Calculated properties

TaMoS4 in C2/m, No. 12, freestanding sheet, 1-layer-thick film; rev-vdW-DF2; DOS within ~0.2 eV of EF 0.456 states/eV per atom
NbSiC2 in P63mc, No. 186; DFT-PBEsol; DOS within ~0.2 eV of EF 0.406 states/eV per atom